First-principles data

r²SCAN run on LiAgGeO2 (Cm) finished: density = 6.48 g/cm³, energy above competing phases = 54 meV/atom, cohesive energy = 4.30 eV/atom, states at Fermi level = 0.06 per eV per atom
r2SCAN+rVV10 run on ordered GaTe₀.₅S₀.₅ (P6₃mc) finished: density = 4.78 g/cm³, energy above competing phases = 81 meV/atom, cohesive energy = 3.41 eV/atom
r²SCAN run on PrZn3WN5 (Pna21) finished: density = 6.91 g/cm³, energy above competing phases = 54 meV/atom
r²SCAN run on NO₄Ta₃ (P-1) finished: density = 10.67 g/cm³, energy above competing phases = 101 meV/atom, cohesive energy = 7.42 eV/atom, states at Fermi level = 0.17 per eV per atom